Simulation summary

When a pair made of C at the As position and the As vacancy in GaAs (spin state with total moment 0 μB for defect charge +2 and 1 μB for defect charge +1) is calculated with HISS (remark: one charge is never the lowest (negative U); from an extrapolated curve; such barriers missed their lab check, and real ones can be far lower), the classical capture barrier from the configuration-coordinate curves (hole capture at charge +1) is 0.00 eV.
We ran DFT (r2SCAN) on a pair made of Cu at the Zn position and the Zn vacancy in ZnO (spin state with total moment 4 μB for defect charge +1 and 3 μB for defect charge 0) (remark: the spin is unsure; one charge would lose its carrier to a band; from an extrapolated curve; such barriers missed their lab check, and real ones can be far lower) and found that its classical capture barrier from the configuration-coordinate curves (electron capture at charge +1) is 1.45 eV.
We ran DD-r2SCAN on a substitutional W impurity in Ge (spin state with total moment 2 μB for defect charge 0 and 1 μB for defect charge -1) (remark: the spin is unsure; such barriers missed their lab check, and real ones can be far lower) and found that its classical capture barrier from the configuration-coordinate curves (electron capture at charge 0) is 0.01 eV, its Marcus capture barrier (electron capture at charge 0) is 0.01 eV, its classical capture barrier from the configuration-coordinate curves (hole capture at charge -1) is 2.19 eV and its Marcus capture barrier (hole capture at charge -1) is 1.72 eV.
We ran HISS on a pair made of Ge at the Ga position and interstitial N in GaN (spin state with total moment 1 μB for defect charge +1 and 0 μB for defect charge 0) (remark: such barriers missed their lab check, and real ones can be far lower) and found that its classical capture barrier from the configuration-coordinate curves (electron capture at charge +1) is 0.58 eV, its Marcus capture barrier (electron capture at charge +1) is 0.35 eV and its Marcus capture barrier (hole capture at charge 0) is 0.63 eV.
We ran DD-r2SCAN on Ni at the Ti position in anatase TiO2 (space group No. 141) (spin state with total moment 2 μB for defect charge +2 and 1 μB for defect charge +1) (remark: the same atoms are lower as another defect; the host also self-traps holes; from an extrapolated curve; such barriers missed their lab check, and real ones can be far lower) and found that its classical capture barrier from the configuration-coordinate curves (hole capture at charge +1) is 0.03 eV and its Marcus capture barrier (hole capture at charge +1) is 0.03 eV.
We ran HISS on a substitutional N impurity in diamond (C) (spin state with total moment 0 μB for defect charge +1 and 1 μB for defect charge 0) (remark: the carrier changes its orbital on the way; from an extrapolated curve; such barriers missed their lab check, and real ones can be far lower) and found that its classical capture barrier from the configuration-coordinate curves (electron capture at charge +1) is 0.00 eV.
We ran DD-r2SCAN on Pd on Ti's site in tetragonal SrTiO3 (space group I4/mcm) (net spin 0 μB at charge 0 and 1 μB at charge -1) (remark: depends on the cell's size; may include a distortion of the host itself; from an extrapolated curve; such barriers missed their lab check, and real ones can be far lower) and found that its classical capture barrier from the configuration-coordinate curves (electron capture at charge 0) is 0.00 eV.
We ran DD-r2SCAN on a pair made of Ge at the Si position and Ge at the Si position in beta-Si3N4 (spin state with total moment 1 μB for defect charge -1 and 0 μB for defect charge -2, metastable form of the defect at charge -1) (remark: it has rearranged away from the named sites; one charge is never the lowest (negative U); from an extrapolated curve; such barriers missed their lab check, and real ones can be far lower) and found that its classical capture barrier from the configuration-coordinate curves (electron capture at charge -1) is 0.26 eV and its classical capture barrier from the configuration-coordinate curves (hole capture at charge -2) is 2.12 eV.